First-principles data

TiTaO4 [Cmmm] (at a pressure of 7.5 GPa) was studied in DFT-PBEsol, where its net magnetic moment μ equals 0.03 μB per atom.
Within LDA+U, LiCr2InF8 [I422] (+1.2% biaxial strain in the (001) plane) is found to have a net magnetic moment μ of 0.67 μB per atom.
Within vdW-DF-cx, MoCrTe4 [P-6m2] (sheared by +0.75% between the [11-20] and [1-100] axes) is found to have a net magnetic moment μ of 0.34 μB per atom.
Within DFT-PBEsol, a nanosheet of SbVSe4 (remark: not the ground state) is found to have a net magnetic moment μ of 0.14 μB per atom.
MnVAsP [P3m1] (at a pressure of 6 GPa) was studied in optB86b-vdW, where its net magnetic moment μ equals 0.34 μB per atom.
RuCo5 [Amm2] ((100) in-plane biaxial strain of +1.5%) was studied in DFT-PBE, where its net magnetic moment μ equals 1.19 μB per atom.
Fe7Ge4 [P-6m2] ((11-20) in-plane biaxial strain of +1%) was studied in DFT-PBE, where its net magnetic moment μ equals 1.19 μB per atom.
Experiment gives MnRh2Sn (Fm-3m) a saturation moment per atom of 0.775 μB (L2_1). Heusler MnRh2Sn was studied in DFT-PBE, where its net magnetic moment μ equals 1.19 μB per atom.
BaMnSb2 [I4/mmm] ((001) in-plane biaxial strain of +1.2%) was studied in DFT-PBE (remark: not the ground state), where its net magnetic moment μ equals 1.05 μB per atom.
Within rVV10, FeSb2 [Pa-3] is found to have a net magnetic moment μ of 0.59 μB per atom.
Mn2Fe2PdNi3 [Pmmm] (uniaxially strained by -1.5% along [010]) was studied in DFT-PBE, where its net magnetic moment μ equals 1.84 μB per atom.
Sr2NiTeO6 [I4/m] (+1% uniaxial strain along [001]) was studied in r2SCAN+rVV10 (remark: not the ground state), where its net magnetic moment μ equals 0.20 μB per atom.
Within DFT-PBE, Mo2Fe [Fmmm] (uniaxially strained by +2% along [001]) is found to have a net magnetic moment μ of 0.71 μB per atom.
Within DFT-PBEsol, As3Fe2AlO9 [Cmmm] is found to have a net magnetic moment μ of 0.33 μB per atom.
Within DFT-PBEsol, RuV2NbO8 [Cm] (uniaxially strained by +0.75% along [001]) is found to have a net magnetic moment μ of 0.08 μB per atom.
Mn5FeSn2 [Amm2] ((010) in-plane biaxial strain of +1.2%) was studied in DFT (r2SCAN), where its net magnetic moment μ equals 2.24 μB per atom.
Within DFT-PBE, CrFeCN [P3m1] ((0001) in-plane biaxial strain of -0.8%) is found to have a net magnetic moment μ of 0.57 μB per atom.
WVS2Te2 [P-6m2] was studied in optB86b-vdW, where its net magnetic moment μ equals 0.16 μB per atom.
CoAg [P-6m2] was studied in DFT (r2SCAN), where its net magnetic moment μ equals 0.94 μB per atom.
Within revPBE, RuCo3Si4 [R3] (+1% uniaxial strain along [1-100]) is found to have a net magnetic moment μ of 0.11 μB per atom.
Ti2YScO6 [P3m1] (at a pressure of 6 GPa) was studied in DFT-PBEsol, where its net magnetic moment μ equals 0.19 μB per atom.
Within DFT-PBEsol, Cr2ZrTiN4 [Pmm2] (uniaxially strained by +1% along [010]) is found to have a net magnetic moment μ of 0.54 μB per atom.
Mo2RuCo [P3m1] was studied in DFT (LDA), where its net magnetic moment μ equals 0.18 μB per atom.
Fe5CoNi4 [P2/m] was studied in DFT-PBE, where its net magnetic moment μ equals 1.69 μB per atom.